Calculated properties

| Crystal | Space group | Functional | Remark | Result |
|---|---|---|---|---|
| Hf4Te5 | Pmmn | r²SCAN+rVV10 | - | average volume per atom 27.7 Å3/atom |
| Bi14Mg3Ni5As2O48 | P2 | r²SCAN+U | the magnetic order is undecided | maximum local moment m_max 1.68 Bohr magnetons; saturation magnetization 0.03 T; magnetic energy difference ΔE = E_other − EFM (lowest-energy other order) -9 meV per magnetic atom |
| Si5C5H2 | Cmc21 | r²SCAN+rVV10 | - | ρ 2.81 g/cm^3; energy above the convex hull of competing phases 23 meV atom⁻¹; cohesive energy 5.88 eV/atom |
| ScPd5Au4(010) slab | Cmmm | r2SCAN meta-GGA | - | workfunction 5.30 eV |